First-principles data

## NbScMg2O6 in R3, rhombohedral, conduction-band electrons
r²SCAN+SOC results
S (600 K, doping 1e+18 cm⁻³): -850 μV K⁻¹
S (600 K, doping 1e+19 cm⁻³): -652 μV K⁻¹
S (600 K, doping 1e+20 cm⁻³): -453 μV K⁻¹
S (600 K, doping 1e+21 cm⁻³): -258 μV K⁻¹

## K3AuSe2 in R-3c, electrons
r²SCAN+SOC results
S (600 K, doping 1e+18 cm⁻³): -509 μV K⁻¹
S (600 K, doping 1e+19 cm⁻³): -313 μV K⁻¹
S (600 K, doping 1e+20 cm⁻³): -135 μV K⁻¹

## barium tungstate in Cmcm, orthorhombic, valence-band holes
HSE06+SOC results
S (600 K, doping 1e+18 cm⁻³): 839 μV K⁻¹
S (600 K, doping 1e+19 cm⁻³): 641 μV K⁻¹
S (600 K, doping 1e+20 cm⁻³): 443 μV K⁻¹
S (600 K, doping 1e+21 cm⁻³): 249 μV K⁻¹

## ferruccite (sodium tetrafluoroborate), valence-band holes
r²SCAN+SOC results
remark: The holes are so heavy that they may hop rather than move in bands, which the calculation assumes
S (600 K, doping 1e+18 cm⁻³): 896 μV K⁻¹
S (600 K, doping 1e+19 cm⁻³): 697 μV K⁻¹
S (600 K, doping 1e+20 cm⁻³): 499 μV K⁻¹
S (600 K, doping 1e+21 cm⁻³): 301 μV K⁻¹

## BiLa3O4Se3 in Amm2, orthorhombic, valence-band holes
r²SCAN+SOC results
S (600 K, doping 1e+18 cm⁻³): 693 μV K⁻¹
S (600 K, doping 1e+19 cm⁻³): 495 μV K⁻¹
S (600 K, doping 1e+20 cm⁻³): 304 μV K⁻¹
S (600 K, doping 1e+21 cm⁻³): 146 μV K⁻¹

## IrSi3P3 in P21, monoclinic, conduction-band electrons
r²SCAN+SOC results
S (600 K, doping 1e+18 cm⁻³): -647 μV K⁻¹
S (600 K, doping 1e+19 cm⁻³): -450 μV K⁻¹
S (600 K, doping 1e+20 cm⁻³): -259 μV K⁻¹
S (600 K, doping 1e+21 cm⁻³): -96 μV K⁻¹

## tetragonal strontium stannate, conduction-band electrons
r²SCAN+SOC results
S (600 K, doping 1e+18 cm⁻³): -431 μV K⁻¹
S (600 K, doping 1e+19 cm⁻³): -238 μV K⁻¹
S (600 K, doping 1e+20 cm⁻³): -84 μV K⁻¹

## tungsten trioxide in P212121, orthorhombic, conduction-band electrons
r²SCAN+SOC results
S (600 K, doping 1e+18 cm⁻³): -653 μV K⁻¹
S (600 K, doping 1e+19 cm⁻³): -455 μV K⁻¹
S (600 K, doping 1e+20 cm⁻³): -260 μV K⁻¹
S (600 K, doping 1e+21 cm⁻³): -93 μV K⁻¹

## K4ZnAs2 in R-3m, holes
HSE06+SOC results
S (600 K, doping 1e+18 cm⁻³): 801 μV K⁻¹
S (600 K, doping 1e+19 cm⁻³): 602 μV K⁻¹
S (600 K, doping 1e+20 cm⁻³): 404 μV K⁻¹
S (600 K, doping 1e+21 cm⁻³): 202 μV K⁻¹

## Cd4TeSe3 in R3m, electrons
HSE06+SOC results
S (600 K, doping 1e+18 cm⁻³): -303 μV K⁻¹
S (600 K, doping 1e+19 cm⁻³): -132 μV K⁻¹

## FeMg2Na2H8 in Pbam, orthorhombic, conduction-band electrons
r²SCAN+SOC results
S (600 K, doping 1e+18 cm⁻³): -674 μV K⁻¹
S (600 K, doping 1e+19 cm⁻³): -476 μV K⁻¹
S (600 K, doping 1e+20 cm⁻³): -280 μV K⁻¹
S (600 K, doping 1e+21 cm⁻³): -105 μV K⁻¹

## W2Zn2SrBa3O12 in R3m, rhombohedral, conduction-band electrons
r²SCAN+SOC results
S (600 K, doping 1e+18 cm⁻³): -752 μV K⁻¹
S (600 K, doping 1e+19 cm⁻³): -554 μV K⁻¹
S (600 K, doping 1e+20 cm⁻³): -356 μV K⁻¹
S (600 K, doping 1e+21 cm⁻³): -164 μV K⁻¹

## Ir2ZnSe4 in Fd-3m, cubic, valence-band holes
HSE06+SOC results
S (600 K, doping 1e+18 cm⁻³): 766 μV K⁻¹
S (600 K, doping 1e+19 cm⁻³): 568 μV K⁻¹
S (600 K, doping 1e+20 cm⁻³): 370 μV K⁻¹
S (600 K, doping 1e+21 cm⁻³): 176 μV K⁻¹

## Hf2MgO5 in Cmcm, orthorhombic, conduction-band electrons
HSE06+SOC results
S (600 K, doping 1e+18 cm⁻³): -522 μV K⁻¹
S (600 K, doping 1e+19 cm⁻³): -328 μV K⁻¹
S (600 K, doping 1e+20 cm⁻³): -170 μV K⁻¹
S (600 K, doping 1e+21 cm⁻³): -80 μV K⁻¹

## thallium(I) oxalate in P21/c, monoclinic, valence-band holes
HSE06+SOC results
S (600 K, doping 1e+18 cm⁻³): 720 μV K⁻¹
S (600 K, doping 1e+19 cm⁻³): 522 μV K⁻¹
S (600 K, doping 1e+20 cm⁻³): 327 μV K⁻¹
S (600 K, doping 1e+21 cm⁻³): 150 μV K⁻¹

## Zn3Se2S in Cc, monoclinic, valence-band holes
r²SCAN+SOC results
S (600 K, doping 1e+18 cm⁻³): 625 μV K⁻¹
S (600 K, doping 1e+19 cm⁻³): 428 μV K⁻¹
S (600 K, doping 1e+20 cm⁻³): 241 μV K⁻¹
S (600 K, doping 1e+21 cm⁻³): 103 μV K⁻¹

## alpha-tungsten disilicide, valence-band holes
HSE06+SOC results
S (600 K, doping 1e+18 cm⁻³): 0 μV K⁻¹
S (600 K, doping 1e+19 cm⁻³): 0 μV K⁻¹
S (600 K, doping 1e+20 cm⁻³): 0 μV K⁻¹
S (600 K, doping 1e+21 cm⁻³): 4 μV K⁻¹

## cesium chlorate in R3m, rhombohedral, conduction-band electrons
r²SCAN+SOC results
S (600 K, doping 1e+18 cm⁻³): -706 μV K⁻¹
S (600 K, doping 1e+19 cm⁻³): -508 μV K⁻¹
S (600 K, doping 1e+20 cm⁻³): -313 μV K⁻¹
S (600 K, doping 1e+21 cm⁻³): -142 μV K⁻¹

## CsCd(NO2)3 in R3, holes
r²SCAN+SOC results
S (600 K, doping 1e+18 cm⁻³): 771 μV K⁻¹
S (600 K, doping 1e+19 cm⁻³): 572 μV K⁻¹
S (600 K, doping 1e+20 cm⁻³): 374 μV K⁻¹
S (600 K, doping 1e+21 cm⁻³): 175 μV K⁻¹

## Ba2GeO2S2 in P21/m, electrons
r²SCAN+SOC results
S (600 K, doping 1e+18 cm⁻³): -541 μV K⁻¹
S (600 K, doping 1e+19 cm⁻³): -345 μV K⁻¹
S (600 K, doping 1e+20 cm⁻³): -164 μV K⁻¹
S (600 K, doping 1e+21 cm⁻³): -65 μV K⁻¹

## bismuth niobate in I41/a, tetragonal, valence-band holes
r²SCAN+SOC results
S (600 K, doping 1e+18 cm⁻³): 744 μV K⁻¹
S (600 K, doping 1e+19 cm⁻³): 546 μV K⁻¹
S (600 K, doping 1e+20 cm⁻³): 348 μV K⁻¹
S (600 K, doping 1e+21 cm⁻³): 156 μV K⁻¹

## MgBaO2 in P4/nmm, tetragonal, conduction-band electrons
HSE06+SOC results
S (600 K, doping 1e+18 cm⁻³): -506 μV K⁻¹
S (600 K, doping 1e+19 cm⁻³): -311 μV K⁻¹
S (600 K, doping 1e+20 cm⁻³): -135 μV K⁻¹

## AlMgY3S7 in P63, hexagonal, conduction-band electrons
HSE06+SOC results
S (600 K, doping 1e+18 cm⁻³): -716 μV K⁻¹
S (600 K, doping 1e+19 cm⁻³): -518 μV K⁻¹
S (600 K, doping 1e+20 cm⁻³): -320 μV K⁻¹
S (600 K, doping 1e+21 cm⁻³): -120 μV K⁻¹

## Ba2Cu2O3 in C2/m, holes
HSE06+SOC results
S (600 K, doping 1e+18 cm⁻³): 848 μV K⁻¹
S (600 K, doping 1e+19 cm⁻³): 650 μV K⁻¹
S (600 K, doping 1e+20 cm⁻³): 452 μV K⁻¹
S (600 K, doping 1e+21 cm⁻³): 255 μV K⁻¹

## AlGaSrTe4 in P4/nbm, tetragonal, conduction-band electrons
HSE06+SOC results
S (600 K, doping 1e+18 cm⁻³): -410 μV K⁻¹
S (600 K, doping 1e+19 cm⁻³): -219 μV K⁻¹
S (600 K, doping 1e+20 cm⁻³): -76 μV K⁻¹

## BeCd4S5 in I-4, tetragonal, conduction-band electrons
HSE06+SOC results
S (600 K, doping 1e+18 cm⁻³): -380 μV K⁻¹
S (600 K, doping 1e+19 cm⁻³): -193 μV K⁻¹
S (600 K, doping 1e+20 cm⁻³): -62 μV K⁻¹

## InCd2AgSe4 in I-42m, tetragonal, conduction-band electrons
HSE06+SOC results
S (600 K, doping 1e+18 cm⁻³): -303 μV K⁻¹
S (600 K, doping 1e+19 cm⁻³): -131 μV K⁻¹

## VCu3Te3S in R3m, rhombohedral, valence-band holes
r²SCAN+SOC results
remark: The undoped crystal's own electrons and holes change the coefficient by 10 μV/K or more up to 10¹⁸ per cm³ at 600 K and up to 10¹⁹ at 900 K, and the second set's often at heavier doping and lower temperature too. Those values hang on the gap, and on giving electrons and holes the same relaxation time. r2SCAN usually makes a gap too narrow. HSE06 gives these bands a gap of 0.99 eV
S (600 K, doping 1e+18 cm⁻³): 407 μV K⁻¹
S (600 K, doping 1e+19 cm⁻³): 292 μV K⁻¹
S (600 K, doping 1e+20 cm⁻³): 137 μV K⁻¹
S (600 K, doping 1e+21 cm⁻³): 86 μV K⁻¹

## SnIn2ZnSb4 in I-42m, tetragonal, conduction-band electrons
HSE06+SOC results
S (600 K, doping 1e+18 cm⁻³): -196 μV K⁻¹
S (600 K, doping 1e+19 cm⁻³): -156 μV K⁻¹
S (600 K, doping 1e+20 cm⁻³): -100 μV K⁻¹

## MoCu2O4 in Fd-3m, cubic, conduction-band electrons
HSE06+SOC results
S (600 K, doping 1e+18 cm⁻³): -807 μV K⁻¹
S (600 K, doping 1e+19 cm⁻³): -609 μV K⁻¹
S (600 K, doping 1e+20 cm⁻³): -412 μV K⁻¹
S (600 K, doping 1e+21 cm⁻³): -228 μV K⁻¹

## Ag2InGaS4 in I-4, holes
r²SCAN+SOC results
remark: The undoped crystal's own electrons and holes change the coefficient by 10 μV/K or more up to 10¹⁸ per cm³ at 900 K, and the second set's often at heavier doping and lower temperature too. Those values hang on the gap, and on giving electrons and holes the same relaxation time. r2SCAN usually makes a gap too narrow. HSE06 gives these bands a gap of 1.83 eV
S (600 K, doping 1e+18 cm⁻³): 702 μV K⁻¹
S (600 K, doping 1e+19 cm⁻³): 504 μV K⁻¹
S (600 K, doping 1e+20 cm⁻³): 312 μV K⁻¹
S (600 K, doping 1e+21 cm⁻³): 146 μV K⁻¹

## sodium tellurite in P21/c, monoclinic, conduction-band electrons
HSE06+SOC results
S (600 K, doping 1e+18 cm⁻³): -666 μV K⁻¹
S (600 K, doping 1e+19 cm⁻³): -468 μV K⁻¹
S (600 K, doping 1e+20 cm⁻³): -273 μV K⁻¹
S (600 K, doping 1e+21 cm⁻³): -102 μV K⁻¹